Simulation summary

* Si-terminated bare CoSi2(111) surface (outermost trilayer Si-Co-Si), C atom (bonded to 3 H and N; C-N 1.45 Å; one of 2 alike) of intact adsorbed Ta(NMe2)5, adsorption density 0.91 nm⁻²: RPBE ΔSCF on r²SCAN+rVV10 geometries (remark: not checked against measurements; at best metastable, as a reacted form is lower; the hole is probably overscreened in this small cell; a charge-transfer final state, so the main line may lie higher) C 1s core-level shift with respect to C bound to 3 H and N in gaseous PDMAT after adding the adsorbate-free surface's work function 0.94 eV
* t-zirconium dioxide, oxygen-site arsenic: r2SCAN minimum As–O interatomic distance in charge state +7 1.79 Å, arsenic displacement from the lattice site in the +7 charge state 1.67 Å, minimum As–O interatomic distance in charge state +5 1.78 Å, arsenic displacement from the lattice site in the +5 charge state 1.63 Å, minimum As–O interatomic distance in charge state +1 1.93 Å, arsenic displacement from the lattice site in the +1 charge state 0.46 Å
* pentatitanium trisilicide (P6_3/mcm, No. 193), nitrogen displaced off-center from the titanium lattice site, Ti sublattice, 4d sites: r2SCAN defect relaxation volume (192-site supercell) -1.3 Å^3, shortest defect–Si distance 1.77 Å, off-center displacement of the N defect atom 1.38 Å
* Al atom adsorbed on Ca-terminated C15-Al2Ca(100), ideal bulk truncation, energetically most favorable termination: RPBE (remark: the same calculation in r2SCAN missed its lab check on pure metals' adatoms; this ideal face wouldn't be stable in equilibrium) slow-axis migration energy (slower of two orthogonal surface axes) 0.76 eV, activation energy of diffusion, formation plus migration (along the slower of two perpendicular surface axes, stoichiometric crystal at 300 °C) 1.04 eV, energy barrier to surface migration in the faster of two mutually perpendicular directions 0.69 eV, activation energy of diffusion, formation plus migration (along the faster of two perpendicular surface axes, stoichiometric crystal at 300 °C) 0.97 eV
* amorphous In-Ga-Zn oxide (In:Ga:Zn = 2:2:1), O atom (bonded to 2 In and 1 Ga; 3.12 Å from the defect) at interstitial H (charge -1; as a hydroxyl; nearest metals Ga at 2.3 Å, Ga at 2.8 Å, In at 2.9 Å, Zn at 2.9 Å and In at 3.3 Å): r2SCAN (remark: such values missed their lab check; a learned potential made the glass; metals trap two of the electrons, and in HSE06 such forms are almost never as stable as charge +1; includes a lasting rearrangement of the glass) NQCC C_Q for ¹⁷O 4.08 MHz, quadrupole asymmetry parameter η 0.79
* CoAl (Pm-3m), free-standing 1.22 nm thick (111) film, 15 atomic layers, both faces Al-terminated, 300 K, current along [10-1]: RPBE on rescaled PBEsol geometries (remark: not checked against measurements) G_ball/W 7.98 G₀/nm, Sharvin conductance per unit cross section GSh/A 0.497 ×10¹⁵ S/m², ballistic conductance per unit area normalised by its bulk value 1.19, (σ/τ)/(σ/τ)_bulk at equal constant τ 0.969
* gaseous CoH(chd), name: (1,3-cyclohexadiene)hydridocobalt: B2GP-PLYP-D3(BJ)//ωB97X-D3(BJ) (remark: not checked against measurements; spin-contaminated; an electronic state is unsure) vertical EA -0.27 eV
* bare Mo(110) slab, reaction PhCOOH → C7H5O2* + H* (by O-H scission; PhCOOH = benzoic acid), simulation cell cross-section 1.12 nm²: rev-vdW-DF2//r²SCAN+rVV10 (remark: not checked against measurements) reaction energy to the adsorbed products, relative to the separated reactants -4.64 eV
* reaction CN* → C* + N* on Si-terminated tetragonal WSi2(112): RPBE//rev-vdW-DF2 (remark: not checked against measurements; the surface itself rearranges) energy of reaction with all species adsorbed separately 0.25 eV
* a stack of amorphous SiO2 on β-Ga2O3(-201), interface 2: TASK (remark: one small model of the interface; the same calculation in HSE06 missed its lab check) valence band offset (VBM of β-Ga2O3 less that of amorphous SiO2) 0.42 eV, conduction band offset (CBM of amorphous SiO2 less that of β-Ga2O3) 3.86 eV
* hydroxylated monoclinic HfO2(-111), with 2.3 terminal OH and 2.3 bridging OH per nm², surface Hf atom (bonded to 6 O, and to O of the adsorbate; 1.9 Å below the adsorbate-free surface's top heavy atom) beside reacted SOCl2 (split into ClOS (on Hf and O) and Cl (on Hf)), coverage 0.76 per nm²: r²SCAN+rVV10 (remark: other products may be lower) minimum Hf–O bond length 2.02 Å, length of the longest hafnium–oxygen bond 2.28 Å, interatomic distance of the Hf-O bond (substrate to adsorbate) 2.42 Å
* gaseous GeCl2Br2⁻, doublet, anion of: dibromodichlorogermane: ωB97X-D3(BJ) zero-point vibrational energy 0.099 eV, min. harmonic vib. freq. 49 1/cm, highest harmonic vibrational frequency 367 1/cm
* a free-standing (100) film of 5 cation layers cut from tetragonal (P42/nmc) Hf0.5Zr0.5O2, indexed on a 3.6 × 3.6 × 5.2 Å cell, Hf and Zr in alternate planes, bare: HSE06 on r²SCAN+rVV10 geometries (remark: this method missed its lab check; the k-mesh can miss a band edge) ionisation energy I from bulk Ev (mean of top and bottom faces) 6.84 eV
* Ga2O3 cluster model Ga(OH)2(H2O)-OGa(OH)2(H2O) in the intermediate state of its Ga–O bond-breaking reaction with H2PO4⁻ in water, 3 further explicit waters, etchant at 1 mol/L, a path on which the metal first binds the new group; at this point: with the bond whole and a new group other than water on the metal: ωB97M-V/SMD//B3LYP-D4 WBI of the Ga–O bond to the leaving group 0.49, IAO partial charge of the central Ga 1.36 e, IAO atomic charge on the departing O atom -0.84 e
* amorphous In-Ga-Zn oxide (In:Ga:Zn = 1:1:2), In atom (bonded to 4 O and 1 H; to 5 O without the defect; 1.77 Å from the defect) at an O vacancy holding two H (charge 0; as two H on metals; the missing O was bonded to 2 In and 2 Zn; nearest metals Zn at 1.8 Å, In at 2.2 Å, In at 2.4 Å, Zn at 3.0 Å and Ga at 3.4 Å): HSE06 on r²SCAN geometries (remark: such values missed their lab check, which had only other elements; a learned potential made the glass) quadrupole coupling constant C_Q of ¹¹⁵In 144 MHz
* amorphous Al2O3 with one added Ni atom, for q = 0, averaged over cells with only the lowest-energy site of each counted: r2SCAN (remark: a learned potential made the glass) Bader charge on the Ni atom -0.03 e, total spin moment of the cell 0 μ_B
* aqueous half-reaction [RuF2(OH)3(H2O)]⁻ + H⁺ + e⁻ ⇌ [RuF2(OH)2(H2O)2]⁻: r²SCAN-D4/SMD//B3LYP-D4 with no outer waters (remark: the same calculation in ωB97M-V/SMD missed its lab check; the method's mean absolute error on like measurements is 0.26 V) standard redox potential (vs. SHE) -0.31 V
* an extra Cu atom in amorphous SiO2, charge +1, mean over cells: r2SCAN (remark: a learned potential made the glass) Q_Bader(Cu) at the initial minimum of the migration path 0.74 e, total magnetization at the starting point of the migration path 0 μ_B, nearest-neighbor distance of Cu in the initial state of migration 1.91 Å, elastic strain energy of the glass network at the start of migration 0.55 eV
* gallium zinc oxide (amorphous, 1 Ga per 1 Zn), Zn atom (with a share of the trapped electrons; neighbours O at 1.96, 2.01 and 2.21 Å; nearest metal Ga at 2.38 Å; 1.82 Å from the defect) at an O vacancy holding one H (charge -1; as H on metal; the missing O was bonded to 2 Ga and 2 Zn; nearest metals Ga at 1.3 Å, Zn at 1.8 Å, Zn at 2.1 Å, Zn at 3.2 Å and Zn at 3.4 Å): LAK on r²SCAN geometries (remark: such values missed their lab check; a learned potential made the glass; metals trap two of the electrons, and in HSE06 such forms are almost never as stable as charge +1) zinc-67 quadrupolar coupling C_Q 21.4 MHz, quadrupole asymmetry parameter η 0.73
* W(NtBu)2(NMe2)2 adsorbed on β-Si3N4(0001) with 6.0 NH2 and 6.0 NH per nm², coverage 0.67 per nm², intact: HSE06-D3//r²SCAN+rVV10 (remark: not checked against measurements) electronic adsorption energy ΔE_ads, exothermic negative -0.91 eV
* glassy InGaZnO4, O atom (bonded to 1 In, 1 Ga and 1 Zn; 2.97 Å from the defect) at an O vacancy (charge +2; the missing O was bonded to 2 Ga and 1 Zn; nearest metals Zn at 1.9 Å, Ga at 2.1 Å, Ga at 2.7 Å, In at 3.6 Å and Ga at 3.8 Å): LAK on r²SCAN geometries (remark: such values missed their lab check; a learned potential made the glass; includes a lasting rearrangement of the glass) NQCC C_Q for ¹⁷O 4.25 MHz
* amorphous In-Ga-Zn oxide (In:Ga:Zn = 4:1:1), Ga atom (bonded to 4 O at 1.83 to 1.86 Å), defect-free, quenched sample 3: LAK on r²SCAN geometries (remark: such values missed their lab check; a learned potential made the glass) C_Q(⁷¹Ga) -16.5 MHz
* 1L-SnTe in the SnS-type phase, +4% zigzag strain, transverse lattice parameter fixed, optimized from a polar starting geometry: r2SCAN (remark: not checked against measurements) σ_armchair (2D, tension positive) 0.52 N/m, normal component of the 2D stress tensor along zigzag (tension-positive convention) 1.42 N/m
* gas-phase reaction Mg(iPr-amd)2 → Mg(iPr-amd) + iPr-amd, iPr-amd: N,N'-diisopropylacetamidinato: r²SCAN-D4//PBE0-D3(BJ) (remark: not checked against measurements) bond dissociation enthalpy at 298 K 419.0 kJ mol⁻¹
* germanium-I, hydrogen interstitial paired with a lattice vacancy, total spin moment of 0 μB in the -1 charge state and 1 μB in the -2 charge state: DD-r²SCAN (remark: the spin is unsure; depends on the cell's size) E(−/2−) - E_VBM 0.36 eV, E_CBM - E(−/2−) 0.34 eV
* zinc-blende gallium(III) phosphide, gallium-site vanadium, defect conc. 1E20/cm³, zero charge, 2 unpaired e⁻: r²SCAN + T-matrix and Boltzmann transport (remark: this method missed its lab check; leaves out scattering by the defect's spin or reorientation) reduction in lattice thermal conductivity at 300 K 36 %, extra thermal resistivity at T = 300 K 5.4 m K/kW
* gas-phase reaction Sr(NMe2)2 → SrH(NMe2) + MeN=CH2: transition-state theory on ωB97M-V//PBE0-D3(BJ) (remark: not checked against measurements; the saddle lies below the separated products) log10 of the high-pressure-limit rate constant in s⁻¹ at 200 °C 1.9, log10 of the high-pressure-limit rate constant in s⁻¹ at 300 °C 5.0, log10 of the high-pressure-limit rate constant in s⁻¹ at 400 °C 6.5
* 3R-molybdenum disulphide (R3m, No. 160), chromium interstitial: r²SCAN+rVV10 with HSE06 band edges (remark: a lower state may be missing; a charge may not be stable; a further charge may be stable) most positive stable charge 2 e
* 4-cation-layer rutile (P42/mnm) TiO2(110) slab in vacuum, adsorbate-free: one-shot HSE06 on r²SCAN+rVV10 orbitals and geometries (remark: not checked against measurements) surface energy γ (mean of both faces) 0.46 J/m2
* O interstitial in an amorphous In-Zn mixed oxide (In:Zn = 1:3 by moles of metal), at a site where it rests at charge 0 as a peroxide ion, with O bonded to Zn at 1.98 Å, In at 2.13 Å, and O bonded to Zn at 1.95 Å, Zn at 2.16 Å, Zn at 2.19 Å: HSE06 (remark: a learned potential made the glass; not checked against measurements, and a related check on crystals missed; one site in one model) E(0/2−) - E_VBM 1.32 eV
* gaseous BrCN, name: cyanogen bromide: ωB97M-V//ωB97X-D3(BJ) vertical ionization energy 11.76 eV, adiabatic ionization potential 11.65 eV
* w-aluminum nitride, nitrogen-site carbon, total spin moment of 1 μB in the 0 charge state and 0 μB in the -1 charge state: DD-r²SCAN (remark: this level is far from its measurements; from an extrapolated curve; such barriers missed their lab check, and real ones can be far lower) classical barrier to hole trapping by the defect in charge state -1, from configuration-coordinate curves 0.75 eV